r²SCAN predicts that monoclinic Fe3CoPt2 (C2/m, No. 12) has a polycrystalline longitudinal sound velocity of 4.643 km/s, a shear sound speed (polycrystalline) of 2.125 km/s and a Debye temperature derived from elastic moduli of 301.5 K.